Simulation summary

Formula & System & Theory & Remark & Result \\
\hline
C on Si's site near the interface of nitrided SiO2 on the polar faces of 4H-SiC & 0.9 Å into the amorphous SiO2 from interface 2, the C face, (000-1), of 4H-SiC against nitrided SiO2, at a site bonded to 1 C + 3 O & r²SCAN & one site in one model; includes a wider rearrangement of the stack; its depth differs with its charge; the same calculation in HSE06 missed its lab check & disproportionation energy U_eff for 2 D^q → D^(q+1) + D^(q−1), q = 0 4.85 eV; disproportionation energy U_eff for 2 D^q → D^(q+1) + D^(q−1), q = -1 -1.91 eV \\
an O vacancy near the interface of amorphous SiO2 on monolayer MoS2 & 5.1 Å into the amorphous SiO2 from interface 1, at a site bonded to 2 Si & HISS & one site in one model; not converged with the cell's size; the same calculation in HSE06 missed its lab check & disproportionation energy U_eff for 2 D^q → D^(q+1) + D^(q−1), q = +1 -1.22 eV \\
interstitial hydrogen near the interfaces of SiO2 with the two polar faces of Al0.25Ga0.75N & depth 2.6 Å in Al0.25Ga0.75N from interface 2 (N-polar (000-1) Al0.25Ga0.75N/SiO2), q = +1: bonded to 1 N, q = -1: bonded to 3 Al & r²SCAN & one site in one model; the H stays a proton, with its electrons on the stack's own atoms; its depth differs with its charge; the same calculation in HSE06 missed its lab check & disproportionation energy U_eff for 2 D^q → D^(q+1) + D^(q−1), q = 0 -1.28 eV \\
an O vacancy near the interface of SiO2 on Si3N4 (model 2) & 3.2 Å into the amorphous SiO2 from interface 1, at a site bonded to 2 Si & HSE06 & one site in one model; this method missed its lab check & disproportionation energy U_eff for 2 D^q → D^(q+1) + D^(q−1), q = +1 -1.51 eV; disproportionation energy U_eff for 2 D^q → D^(q+1) + D^(q−1), q = 0 4.70 eV \\
HfO2/GaN(0001) interface with a nearby oxygen vacancy & depth 1.9 Å in a-HfO2 from interface 2 with the N face (000-1) of GaN, site with 2 Hf neighbours & HSE06 & one site in one model; a nearby site is lower; a lower state of another sort isn't counted; includes a wider rearrangement of the stack; not converged with the cell's size; a lower structure may be missing; this method missed its lab check & disproportionation energy U_eff for 2 D^q → D^(q+1) + D^(q−1), q = +1 -0.48 eV \\
interstitial O near the Si(111)/SiO2 interface & within amorphous SiO2, 5.6 Å off interface 2, attached to 2 Si in charge state q = 0, to 2 Si in charge state q = -2 & HISS & one site in one model; the defect moves or rebonds away from this site; its depth differs with its charge; the same calculation in HSE06 missed its lab check & disproportionation energy U_eff for 2 D^q → D^(q+1) + D^(q−1), q = -1 -0.29 eV \\
S_O near the amorphous HfO2/MoS2 monolayer heterointerface & 0.9 Å from interface 2 in a-HfO2, coordinated by 3 Hf & HSE06+D3(BJ) & one site in one model; a nearby site is lower; a lower state of another sort isn't counted; includes a wider rearrangement of the stack; this method missed its lab check & disproportionation energy U_eff for 2 D^q → D^(q+1) + D^(q−1), q = +1 -1.18 eV \\
interstitial O atom near the interface of Al2O3 with GaN(0001) & 5.4 Å into the GaN from interface 2, the N face, (000-1), of GaN against Al2O3, bonded to 4 Ga at charge +2, bonded to 2 Ga + 1 N at charge 0 & TASK & one site in one model; includes a wider rearrangement of the stack; the defect moves or rebonds away from this site; the same calculation in HSE06 missed its lab check & disproportionation energy U_eff for 2 D^q → D^(q+1) + D^(q−1), q = +1 0.25 eV \\
Mg on Hf's site near the interface of amorphous HfO2 on amorphous SiO2 & 0.2 Å into the amorphous SiO2 from interface 2, at a site bonded to 7 O & TASK & one site in one model; includes a wider rearrangement of the stack; involves a charge at which the stack's own anions bond to each other; not converged with the cell's size; the same calculation in HSE06 missed its lab check & disproportionation energy U_eff for 2 D^q → D^(q+1) + D^(q−1), q = -1 -0.54 eV \\
interstitial H atom near the interface of HfO2 with GaAs(110) & 1.7 Å into the amorphous HfO2 from interface 2, the lower (110) face of GaAs against HfO2, bonded to 1 O at charge +1, bonded to 1 Ga + 1 Hf at charge -1 & r²SCAN & one site in one model; the H stays a proton, with its electrons on the stack's own atoms; its depth differs with its charge; the same calculation in HSE06 missed its lab check & disproportionation energy U_eff for 2 D^q → D^(q+1) + D^(q−1), q = 0 -1.30 eV \\
V_Ga close to the coherent Al0.25Ga0.75N/GaN(0001) heterointerface, Al0.25Ga0.75N strained to GaN & 4.2 Å into the GaN from interface 2 (N-face (000-1) GaN against Al0.25Ga0.75N), site bonded to 4 N & HSE06 & one site in one model; the defect moves or rebonds away from this site; includes a wider rearrangement of the stack; a broken-symmetry spin state; this method missed its lab check & disproportionation energy U_eff for 2 D^q → D^(q+1) + D^(q−1), q = +2 0.04 eV \\
Ge at an interstitial site near the interface between HfO2/SiO2 and strained Si0.75Ge0.25(001) (in-plane lattice parameter of Si) & 2.3 Å into the amorphous SiO2 from interface 4, the lower (001) face of Si0.75Ge0.25 against SiO2, bonded to 3 O at charge +2, bonded to 1 H + 1 O + 1 Si at charge 0 & r²SCAN & one site in one model; the defect moves or rebonds away from this site; the same calculation in HSE06 missed its lab check & disproportionation energy U_eff for 2 D^q → D^(q+1) + D^(q−1), q = +1 -0.70 eV \\